r2SCAN run on Rb2KHoF6 (P21/c) finished: number of electrons in occupied 4p states per Rb atom = 6.0, centre of gravity of the occupied Rb 4p states with respect to the top of the valence band = -6.73 eV, number of electrons in occupied 3p states per K atom = 6.0, centre of gravity of the occupied K 3p states with respect to the top of the valence band = -8.90 eV, number of electrons in occupied 5d states per Ho atom = 1.1, centre of gravity of the occupied Ho 5d states with respect to the top of the valence band = -1.17 eV
r2SCAN+U run on CuAl₂O₄ (copper aluminate) (P1) finished: number of electrons in occupied 3d states per Cu atom = 9.2, centre of gravity of the occupied Cu 3d states with respect to the top of the valence band = -3.95 eV, number of electrons in occupied 3p states per Al atom = 0.7, centre of gravity of the occupied Al 3p states with respect to the top of the valence band = -5.32 eV, number of electrons in occupied 2p states per O atom = 5.2, centre of gravity of the occupied O 2p states with respect to the top of the valence band = -4.21 eV
r2SCAN run on YPdTl (P-62m) (remark: metallic, and in good metals electrons carry most of the heat) finished: K/G = 3.18, speed of sound (longitudinal) = 3.62 km/s, transverse elastic wave velocity vt = 1.70 km/s, average sound velocity = 1.92 km/s, Debye temperature = 203 K, minimum lattice contribution to the thermal conductivity = 0.50 W m⁻¹ K⁻¹
r2SCAN run on Zn₂Te₂O₇ (P1) finished: electron mass 13° off the [11̄0] direction = 0.68 m_0, electron mass 18° off the [110] direction = 0.94 m_0, me* (8° from [001]) = 5.6 m_0
r2SCAN run on Sc₂CO (Pmmn) finished: average QTAIM charge of Sc = 1.81 e, average QTAIM charge of C = -2.13 e, average QTAIM charge of O = -1.49 e
r2SCAN run on Sc₃AlC₃ (Pmma) finished: plasma frequency ωp = 3.47 eV, RMS Fermi velocity = 5.14 ×10⁵ m/s, ρλ = 21.9 ×10⁻¹⁶ Ω m², minimum unscreened plasma frequency = 2.50 eV, maximum plasma frequency = 4.00 eV, resistivity scaling figure of merit ρλ for the best axis = 17.5 ×10⁻¹⁶ Ω m²
r2SCAN run on Pd4Al3Ge (R3) finished: reflectance at 450 nm = 48 %, reflectance at 550 nm = 58 %, reflectance at 633 nm = 58 %, reflectance at 650 nm = 56 %
r2SCAN run on RbLi₇Si₂O₈ (C2/m) finished: avg. Bader vol. (Rb) = 22.2 Å³, avg. Bader vol. (Li) = 3.1 Å³, avg. Bader vol. (Si) = 2.8 Å³, avg. Bader vol. (O) = 17.7 Å³
r2SCAN run on Ca₂ZnGa (P4/mmm) finished: unscreened Drude plasma energy = 4.74 eV, minimum Drude plasma frequency over polarization directions = 4.02 eV, lowest-energy plasmon = 11.14 eV, localized surface plasmon resonance quality factor −ε1/ε2 at 633 nm = 0.64, total solar absorptance of an opaque surface = 32 %, luminous transmittance T_lum for a 10 nm thin film = 37 %
r2SCAN run on NdRu4P12 (Im-3) finished: reflectance at 450 nm = 43 %, reflectance at 550 nm = 43 %, reflectance at 633 nm = 45 %, reflectance at 650 nm = 45 %
r2SCAN run on KCrP₂S₇ (C2) finished: theoretical lowest direct bandgap = 2.17 eV
r2SCAN+U run on LaCoSeO₆ (P312) finished: ab-plane effective electron mass = 1.5 m_0, me*[001] = 2.7 m_0